Simulation summary

zinc-blende AlAs, Si replacing As, q = -1, n_def = 1 × 10²⁰ cm⁻³, no scattering by free carriers by r2SCAN + T-matrix and Boltzmann transport (remark: this method missed its lab check on dopants that give free carriers) -> lattice thermal conductivity at 300 K (with only the defect's mass change) 64.7 W/(m K)
sapphire (Al₂O₃), Si replacing O, orientationally averaged, 1×10²⁰ cm⁻³ defects in the +4 charge state, Si displaced on relaxation into an interstitial–vacancy-like pair, without phonon–carrier scattering by r2SCAN + T-matrix and Boltzmann transport (remark: this method missed its lab check on dopants that give free carriers) -> lattice thermal conductivity at 300 K (with only the defect's mass change) 38.7 W/(m K)
rutile SnO2 [P42/mnm], Nb on Sn's site, charge +1, no free-carrier scattering, 1e20 defects/cm³, averaged over directions by HSE06 (partly with r2SCAN force constants) + T-matrix and Boltzmann transport (remark: the same calculation in r2SCAN missed its lab check on dopants that give free carriers; the defect's scattering is probably a little low; the change in the bonds probably reaches beyond the atoms calculated) -> lattice thermal conductivity at 300 K (with only the defect's force-constant change) 40.7 W/(m K)
wurtzite BeO [P63mc], interstitial H, charge +1, no free-carrier scattering, 1e20 defects/cm³ by HSE06 (partly with r2SCAN force constants) + T-matrix and Boltzmann transport (remark: the same calculation in r2SCAN missed its lab check on dopants that give free carriers; the defect's scattering is probably a little low; rough, as an atom is too loosely held to be harmonic) -> lattice thermal conductivity at 300 K (perpendicular to c) 183 W/(m K), lattice thermal conductivity at 300 K (along c) 169 W/(m K)
diamond (C), substitutional Mg, net charge: +1, unpaired electrons: 3, free-carrier scattering omitted by PBEsol (partly with r2SCAN force constants) + T-matrix and Boltzmann transport (remark: the same calculation in r2SCAN missed its lab check on dopants that give free carriers; leaves out scattering by the defect's spin or reorientation; rough, as it's largely extrapolated to long waves; from a small supercell, whose images affect the defect strongly) -> lattice thermal conductivity at 300 K (1e21 defects/cm³) 189 W/(m K)
cubic BAs [F-43m], Ru on B's site, charge +1, no free-carrier scattering, 1e20 defects/cm³ by PBEsol (partly with r2SCAN force constants) + T-matrix and Boltzmann transport (remark: the same calculation in r2SCAN missed its lab check on dopants that give free carriers; from a small supercell, whose images affect the defect strongly) -> lattice thermal conductivity at 300 K (free paths limited by boundaries to 20 nm) 18.4 W/(m K), lattice thermal conductivity at 300 K (free paths limited by boundaries to 100 nm) 48.6 W/(m K), lattice thermal conductivity at 300 K (free paths limited by boundaries to 1000 nm) 91.8 W/(m K)
bixbyite In₂O₃ [Ia3̄], C replacing O, defect charge -1, spin moment 1 μB, 1×10²⁰ defects per cm³, phonon-electron scattering not included by PBEsol (partly with r2SCAN force constants) + T-matrix and Boltzmann transport (remark: the same calculation in r2SCAN missed its lab check on dopants that give free carriers; the defect's scattering is probably a little low; leaves out scattering by the defect's spin or reorientation; the change in the bonds probably reaches beyond the atoms calculated) -> lattice thermal conductivity at 300 K (with only the defect's force-constant change) 11.4 W/(m K)
3C-SiC [F-43m], interstitial Fe, charge +2, no free-carrier scattering, 1e20 defects/cm³ by PBEsol (partly with r2SCAN force constants) + T-matrix and Boltzmann transport (remark: the same calculation in r2SCAN missed its lab check on dopants that give free carriers; the defect's scattering is probably a little low; may not be converged in the phonon mesh) -> lattice thermal conductivity at 300 K (free paths limited by boundaries to 20 nm) 28.5 W/(m K), lattice thermal conductivity at 300 K (free paths limited by boundaries to 100 nm) 63.7 W/(m K), lattice thermal conductivity at 300 K (free paths limited by boundaries to 1000 nm) 120 W/(m K)
zinc-blende InP [F-43m], Ge on In's site, charge +1, no free-carrier scattering, 1e20 defects/cm³ by PBEsol (partly with r2SCAN force constants) + T-matrix and Boltzmann transport (remark: the same calculation in r2SCAN missed its lab check on dopants that give free carriers) -> lattice thermal conductivity at 300 K (with only the defect's mass change) 38.7 W/(m K)
wurtzite AlN, Zr replacing Al, charge state +1, free-carrier scattering neglected, defect concentration 1 × 10²⁰ cm⁻³, directionally averaged by HSE06 (partly with r2SCAN force constants) + T-matrix and Boltzmann transport (remark: the same calculation in r2SCAN missed its lab check on dopants that give free carriers) -> lattice thermal conductivity at 300 K (with only the defect's mass change) 161 W/(m K)
zinc-blende ZnTe, Cd replacing Zn, neutral charge state by HSE06 (partly with r2SCAN force constants) + T-matrix and Boltzmann transport (remark: the same calculation in r2SCAN missed its lab check; a lower structure may have been missed; this charge state may not be the stable one) -> lattice thermal conductivity at 300 K (1e17 defects/cm³) 17.9 W/(m K), lattice thermal conductivity at 300 K (1e18 defects/cm³) 17.9 W/(m K), lattice thermal conductivity at 300 K (1e19 defects/cm³) 17.5 W/(m K), lattice thermal conductivity at 300 K (1e20 defects/cm³) 14.8 W/(m K), lattice thermal conductivity at 300 K (1e21 defects/cm³) 8.34 W/(m K)
wurtzite ZnO [P6₃mc], Ni replacing Zn, charge state +1, 3 unpaired electrons, free-carrier scattering neglected, defect concentration 1 × 10²⁰ cm⁻³, directionally averaged by PBEsol (partly with r2SCAN force constants) + T-matrix and Boltzmann transport (remark: the same calculation in r2SCAN missed its lab check on dopants that give free carriers; the defect's scattering is probably a little low; leaves out scattering by the defect's spin or reorientation) -> lattice thermal conductivity at 300 K (free paths limited by boundaries to 20 nm) 9.78 W/(m K), lattice thermal conductivity at 300 K (free paths limited by boundaries to 100 nm) 19.2 W/(m K), lattice thermal conductivity at 300 K (free paths limited by boundaries to 1000 nm) 32.0 W/(m K)
ZB GaAs, Na replacing Ga, q = -2, n_def = 1 × 10²⁰ cm⁻³, no scattering by free carriers by HSE06 (partly with r2SCAN force constants) + T-matrix and Boltzmann transport (remark: the same calculation in r2SCAN missed its lab check on dopants that give free carriers; the defect's scattering is probably a little low) -> lattice thermal conductivity at 300 K (free paths limited by boundaries to 20 nm) 5.33 W/(m K), lattice thermal conductivity at 300 K (free paths limited by boundaries to 100 nm) 9.61 W/(m K), lattice thermal conductivity at 300 K (free paths limited by boundaries to 1000 nm) 14.7 W/(m K)
AlSb [F4̄3m], Ge replacing Sb, q = -1, n_def = 1 × 10²⁰ cm⁻³, no scattering by free carriers by HSE06 (partly with r2SCAN force constants) + T-matrix and Boltzmann transport (remark: the same calculation in r2SCAN missed its lab check on dopants that give free carriers) -> lattice thermal conductivity at 300 K (with only the defect's mass change) 45.4 W/(m K)
diamond cubic Si [Fd-3m], Pb on Si's site, neutral, 1e20 defects/cm³ by HSE06 (partly with r2SCAN force constants) + T-matrix and Boltzmann transport (remark: the same calculation in r2SCAN missed its lab check) -> lattice thermal conductivity at 300 K (free paths limited by boundaries to 20 nm) 13.8 W/(m K), lattice thermal conductivity at 300 K (free paths limited by boundaries to 100 nm) 27.0 W/(m K), lattice thermal conductivity at 300 K (free paths limited by boundaries to 1000 nm) 39.0 W/(m K)
zinc-blende AlP, Cu replacing Al, defects of charge -2, ignoring scattering from mobile carriers by HSE06 (partly with r2SCAN force constants) + T-matrix and Boltzmann transport (remark: the same calculation in r2SCAN missed its lab check on dopants that give free carriers; the defect's scattering is probably a little low) -> lattice thermal conductivity at 300 K (1e17 defects/cm³) 105 W/(m K), lattice thermal conductivity at 300 K (1e18 defects/cm³) 103 W/(m K), lattice thermal conductivity at 300 K (1e19 defects/cm³) 87.8 W/(m K), lattice thermal conductivity at 300 K (1e20 defects/cm³) 49.2 W/(m K), lattice thermal conductivity at 300 K (1e21 defects/cm³) 19.5 W/(m K)
beta-Ga₂O₃ [C2/m], Sb replacing Ga, octahedral Ga position, charge q = 0, defect density 1e20 cm⁻³, isotropic average by PBEsol (partly with r2SCAN force constants) + T-matrix and Boltzmann transport (remark: the same calculation in r2SCAN missed its lab check) -> lattice thermal conductivity at 300 K (free paths limited by boundaries to 20 nm) 4.92 W/(m K), lattice thermal conductivity at 300 K (free paths limited by boundaries to 100 nm) 7.29 W/(m K), lattice thermal conductivity at 300 K (free paths limited by boundaries to 1000 nm) 10.3 W/(m K)
wurtzite GaN, Zn replacing Ga, charge state -1, free-carrier scattering neglected, directionally averaged by r2SCAN + T-matrix and Boltzmann transport (remark: this method missed its lab check on dopants that give free carriers; the defect's scattering is probably a little low) -> lattice thermal conductivity at 300 K (1e17 defects/cm³) 240 W/(m K), lattice thermal conductivity at 300 K (1e18 defects/cm³) 240 W/(m K), lattice thermal conductivity at 300 K (1e19 defects/cm³) 232 W/(m K), lattice thermal conductivity at 300 K (1e20 defects/cm³) 188 W/(m K), lattice thermal conductivity at 300 K (1e21 defects/cm³) 105 W/(m K)
3C-GaP, H replacing P, charge state +2, off-center H, free-carrier scattering neglected, defect concentration 1×10²⁰ cm⁻³ by PBEsol (partly with r2SCAN force constants) + T-matrix and Boltzmann transport (remark: the same calculation in r2SCAN missed its lab check on dopants that give free carriers; the defect's scattering is probably a little low; rough, as an atom is too loosely held to be harmonic) -> lattice thermal conductivity at 300 K (free paths limited by boundaries to 20 nm) 5.36 W/(m K), lattice thermal conductivity at 300 K (free paths limited by boundaries to 100 nm) 8.93 W/(m K), lattice thermal conductivity at 300 K (free paths limited by boundaries to 1000 nm) 12.2 W/(m K)
zinc-blende GeSi, Sb replacing Si, ordered model, q = +1, without phonon-carrier scattering by HSE06 (partly with r2SCAN force constants) + T-matrix and Boltzmann transport (remark: the same calculation in r2SCAN missed its lab check on dopants that give free carriers; the real, disordered material conducts heat much less well) -> lattice thermal conductivity at 300 K (1e17 defects/cm³) 132 W/(m K), lattice thermal conductivity at 300 K (1e18 defects/cm³) 127 W/(m K), lattice thermal conductivity at 300 K (1e19 defects/cm³) 102 W/(m K), lattice thermal conductivity at 300 K (1e20 defects/cm³) 56.0 W/(m K), lattice thermal conductivity at 300 K (1e21 defects/cm³) 21.1 W/(m K)
wurtzite InN, As replacing In, q = +2, n_def = 1 × 10²⁰ cm⁻³, no scattering by free carriers by HSE06 (partly with r2SCAN force constants) + T-matrix and Boltzmann transport (remark: the same calculation in r2SCAN missed its lab check on dopants that give free carriers; the defect's scattering is probably a little low) -> lattice thermal conductivity at 300 K (perpendicular to c) 68.5 W/(m K), lattice thermal conductivity at 300 K (along c) 70.8 W/(m K)
monoclinic ZrO2 [P21/c], C on Zr's site, neutral, C relaxed off the site, like an interstitial beside a vacancy, 1e20 defects/cm³, axes a < b < c by r2SCAN + T-matrix and Boltzmann transport (remark: this method missed its lab check; the host's anharmonic force constants fit less well than usual) -> lattice thermal conductivity at 300 K (along a) 8.01 W/(m K), lattice thermal conductivity at 300 K (along b) 9.07 W/(m K), lattice thermal conductivity at 300 K (perpendicular to a and b) 7.23 W/(m K)
diamond-cubic Ge [Fd3̄m], Zn at an interstitial site, charge q = 0, n_def = 1×10²⁰ cm⁻³ by HSE06 (partly with r2SCAN force constants) + T-matrix and Boltzmann transport (remark: the same calculation in r2SCAN missed its lab check; from a small supercell, whose images affect the defect strongly) -> lattice thermal conductivity at 300 K (free paths limited by boundaries to 20 nm) 6.79 W/(m K), lattice thermal conductivity at 300 K (free paths limited by boundaries to 100 nm) 12.7 W/(m K), lattice thermal conductivity at 300 K (free paths limited by boundaries to 1000 nm) 21.2 W/(m K)
BN [F4̄3m], Li at an interstitial site, q = +1, n_def = 1 × 10²⁰ cm⁻³, no scattering by free carriers by r2SCAN + T-matrix and Boltzmann transport (remark: this method missed its lab check on dopants that give free carriers; the defect's scattering is probably a little low) -> lattice thermal conductivity at 300 K (free paths limited by boundaries to 20 nm) 59.2 W/(m K), lattice thermal conductivity at 300 K (free paths limited by boundaries to 100 nm) 165 W/(m K), lattice thermal conductivity at 300 K (free paths limited by boundaries to 1000 nm) 377 W/(m K)